Simulation summary

Formula, Symmetry, System, Method, Result
K2Sb4O11, C2/m, -, Boltzmann equation in r²SCAN, "share of the lattice thermal conductivity that is tunnelling between modes at 300 K by the Boltzmann equation in r2SCAN 41.96 %; ratio of the lattice thermal conductivity in r2SCAN at 300 K in the best direction to that in the worst 1.48; lattice thermal conductivity in r2SCAN at 300 K in the worst direction 0.74 W/(m K); mean width of the phonons, as a share of their frequency, in r2SCAN at 300 K 6.6 %; mean lattice thermal conductivity at 300 K by the Boltzmann equation in r2SCAN 0.96 W/(m K)"
Zr2Se3, "R-3, #148", -, DFT (r2SCAN), volume 23.7 Å³ per atom
ScTi3N4, "R-3m, #166", -, DFT (PBEsol), volume 9.7 Å³ per atom
Ti2GaN MAX phase, -, -, DFT (r2SCAN), net moment 0.00 μB per atom
MnPtZn2, "Pmmn, #59", -, DFT (r2SCAN), shear modulus 56 GPa; Young's modulus 147 GPa
GeSeS, "I2_12_12_1, #24", temperature: 300, r²SCAN+rVV10, lattice thermal conductivity in its best direction at 300 K by the Boltzmann equation in r2SCAN 5.54 W/(m K); mean lattice thermal conductivity with one isotope of each element at 300 K by the Boltzmann equation in r2SCAN 4.34 W/(m K); share of the heat-carrying phonons' scattering that is by four-phonon collisions at 300 K by the Boltzmann equation in r2SCAN 14.3 %; free path beyond which half of the heat is carried at 300 K by the Boltzmann equation in r2SCAN 28.3 nm; lattice thermal conductivity along a at 300 K by the Boltzmann equation in r2SCAN 3.43 W/(m K); lattice thermal conductivity along b at 300 K by the Boltzmann equation in r2SCAN 3.65 W/(m K)
Y2Zr2N3, "C2/m, #12", -, anisotropic Eliashberg theory in r²SCAN, "superconducting temperature by anisotropic Eliashberg theory in r2SCAN, with any correction for spin-orbit coupling 1.4 K"
BaY2Si3O10, P21/m, -, DFT (r2SCAN), net moment 0.00 μB per atom
W2Si, "I4/mcm, #140", -, DFT (r2SCAN), bulk modulus 299 GPa
TaI2Cl2, Immm, (011) surface, r²SCAN+rVV10, ionization potential 6.11 eV
Ti2SiN, "P6_3/mmc, #194", -, linear response in r²SCAN, electron-phonon coupling λ 0.28
CuAu-ordered InGaSb2, "P-4m2, #115", -, HSEsol, volume 30.9 Å³ per atom